formation of Ta(SiCl₃)Cl₄ from TaCl₅ and SiCl₂ via gas-phase insertion
functional: CCSD(T)//ωB97X-D3(BJ)
remark: the same calculation in ωB97M-V missed its lab check on transition metals' reaction enthalpies
enthalpy change of the reaction at 298 K: -111.8 kJ/mol

gas-phase reaction SnH3Cl → SnH2 + HCl
functional: ωB97M(2)//PBE0-D3(BJ)
remark: not checked against measurements
reaction enthalpy ΔHr at T = 298 K: 163.8 kJ/mol

gas-phase reaction MoH2Cp2 + Si(OH)4 → MoH2(OSi(OH)3)Cp + CpH, second reactant: a molecular model of a silanol, in a model with no Si-H; surface modeled: silica
functional: PBE0-D3(BJ)//ωB97X-D3(BJ)
remark: not checked against measurements
enthalpy change of the reaction at 298 K: 144.5 kJ/mol

the gas-phase reaction Mo(OMe)6 + H2O → Mo(OH)(OMe)5 + MeOH
functional: CCSD(T)//PBE0-D3(BJ)
remark: not checked against measurements
reaction enthalpy ΔHr at T = 298 K: 19.2 kJ/mol

gas-phase reaction BHCl2 → BCl2 + H
functional: PBE0-D3(BJ)
remark: not checked against measurements
reaction enthalpy ΔrH at T = 298 K: 419.9 kJ/mol
molar reaction entropy at 298 K, 1 bar: 117 J/(mol K)

gas-phase reaction SiMe2(OMe)2 + HF → SiMeF(OMe)2 + CH4
functional: ωB97M(2)//PBE0-D3(BJ)
reaction enthalpy ΔHr at T = 298 K: -156.4 kJ/mol

gas-phase reaction NiI2 + H2 → NiHI + HI
functional: ωB97M(2)//PBE0-D3(BJ)
remark: not checked against measurements
reaction enthalpy ΔHr at T = 298 K: 165.7 kJ/mol

homogeneous gas-phase protolytic reaction between AlF₃ and HI producing AlF₂I and HF
functional: r2SCAN-D4//ωB97X-D3(BJ)
enthalpy change of the reaction at 298 K: 38.4 kJ/mol

gas-phase reaction SiF3N(CH3)2 → SiF3N(CH2)(CH3) + H
functional: optB88-vdW//PBE0-D3(BJ)
remark: not checked against measurements
reaction enthalpy ΔrH at T = 298 K: 382.2 kJ/mol

gas-phase reaction WO2Br2 → WOBr2 + O
functional: PBE0-D3(BJ)
remark: not checked against measurements; a ground state's spin is unsure
reaction enthalpy ΔrH at T = 298 K: 656.8 kJ/mol
molar reaction entropy at 298 K, 1 bar: 159 J/(mol K)

gas-phase reaction Al(CH3)3 + SiH(OSiH3)3 → Al(Si(OSiH3)3)(CH3)2 + CH4, second reactant: a molecular model of a hydride; surface modeled: silica
functional: PBE0-D3(BJ)//ωB97X-D3(BJ)
remark: not checked against measurements; the new group bends back onto the metal, which a surface may not allow
enthalpy change of the reaction at 298 K: -3.9 kJ/mol

the gas-phase reaction Pt(MeCp)Me3 + H2 → PtHMe3 + MeCpH
functional: r2SCAN-D4//PBE0-D3(BJ)
remark: not checked against measurements; a species has a lower, rearranged form
reaction enthalpy ΔHr at T = 298 K: 158.5 kJ/mol

gas-phase reaction InH3 + NH3 → InH2(NH2) + H2
functional: PBE0-D3(BJ)
remark: not checked against measurements
reaction enthalpy ΔHr at T = 298 K: -4.4 kJ/mol
ΔS of reaction at T = 298 K and p = 1 bar: -9 J/(mol K)

gas-phase reaction Ir(acac)3 + H2O → Ir(OH)(acac)2 + Hacac, acac: acetylacetonato
functional: ωB97M(2)//PBE0-D3(BJ)
remark: not checked against measurements
reaction enthalpy ΔHr at T = 298 K: 181.4 kJ/mol

the gas-phase reaction SeBr2 + H2O → SeBr(OH) + HBr
functional: CCSD(T)//PBE0-D3(BJ)
remark: not checked against measurements
reaction enthalpy ΔHr at T = 298 K: 62.5 kJ/mol

the gas-phase reaction cymene → cyclo[C(C(CH3)2)CHCHC(CH3)CHCH] + H, cymene: p-cymene
functional: RPBE//PBE0-D3(BJ)
remark: not checked against measurements
reaction enthalpy ΔrH at T = 298 K: 325.2 kJ/mol

the gas-phase protolysis WH2Cp2 + HI → WHCp2I + H2
functional: PW6B95-D3(BJ)//ωB97X-D3(BJ)
remark: the same calculation in ωB97M-V missed its lab check on transition metals' reaction enthalpies
enthalpy change of the reaction at 298 K: -81.7 kJ/mol

homogeneous gas-phase protolytic reaction between ScCl₃ and HCOOH producing Sc(HCOO)Cl₂ and HCl
functional: ωB97M-V//ωB97X-D3(BJ)
remark: this method missed its lab check on transition metals' reaction enthalpies
enthalpy change of the reaction at 298 K: -58.8 kJ/mol
reaction Gibbs free energy (T = 100 °C, p = 1 bar): -49.5 kJ/mol
reaction Gibbs free energy (T = 200 °C, p = 1 bar): -47.2 kJ/mol
reaction Gibbs free energy (T = 300 °C, p = 1 bar): -45.1 kJ/mol
reaction Gibbs free energy (T = 400 °C, p = 1 bar): -43.1 kJ/mol

gas-phase ligand exchange via proton transfer PtCl₂(CO)₂ + CH₃CH(CH₃)OH → Pt(CH₃CH(CH₃)O)Cl(CO)₂ + HCl
functional: PW6B95-D3(BJ)//ωB97X-D3(BJ)
remark: the same calculation in ωB97M-V missed its lab check on transition metals' reaction enthalpies
enthalpy change of the reaction at 298 K: 73.1 kJ/mol

gas-phase reaction GeH3(iPr) → GeH2 + C3H8
functional: r2SCAN-D4//PBE0-D3(BJ)
remark: not checked against measurements
reaction enthalpy ΔHr at T = 298 K: 144.5 kJ/mol

gas-phase reaction Al(CH3CH(CH2)CH3)2(EtCp) → AlH(CH3CH(CH2)CH3)(EtCp) + CH3C(CH2)CH3
functional: CCSD(T)//PBE0-D3(BJ)
remark: the same calculation in ωB97M-V missed its lab check
reaction enthalpy ΔrH at T = 298 K: 100.3 kJ/mol

vapor-phase ligand metathesis of ScCl₃ with AlI₃ giving ScCl₂I and AlClI₂
functional: ωB97M-V//ωB97X-D3(BJ)
remark: not checked against measurements
enthalpy change of the reaction at 298 K: 1.4 kJ/mol
reaction Gibbs free energy (T = 100 °C, p = 1 bar): -5.7 kJ/mol
reaction Gibbs free energy (T = 200 °C, p = 1 bar): -7.6 kJ/mol
reaction Gibbs free energy (T = 300 °C, p = 1 bar): -9.6 kJ/mol
reaction Gibbs free energy (T = 400 °C, p = 1 bar): -11.6 kJ/mol

gas-phase reaction RuO3 → RuO + O2
functional: PBE0-D3(BJ)
remark: not checked against measurements; spin-orbit coupling is treated only roughly
reaction enthalpy ΔrH at T = 298 K: 381.7 kJ/mol
molar reaction entropy at 298 K, 1 bar: 156 J/(mol K)

the gas-phase reaction Pt(MeCp)Me3 + H2O → Pt(MeCp)Me2(OH) + CH4
functional: r2SCAN-D4//PBE0-D3(BJ)
remark: not checked against measurements
reaction enthalpy ΔHr at T = 298 K: 14.8 kJ/mol